Simulation summary

| Crystal | Case | Method | Average AIM (Bader) charge of Ti [e] | Average AIM (Bader) charge of Hf [e] | Average AIM (Bader) charge of Zr [e] | Average AIM (Bader) charge of O [e] |
|---|---|---|---|---|---|---|
| monoclinic Hf0.5Zr0.5O2 (P21/c) alloyed with Ti at 6.25% of the metal sites | epitaxially strained to the (001) plane of the polar phase at +3% biaxial strain, in its own lowest-energy orientation, single Hf15Zr15Ti2O64 SQS | r2SCAN+rVV10 | 2.35 | 2.72 | 2.68 | -1.34 |